Crystal, Symmetry, Theory, Remark, Energy of mixing from Li2O and K2O in the Fm-3m structure [meV/atom]
K7LiO4, P-43m, PBEsol, doubtful: the cell and its end members may not have kept one structure, 110.1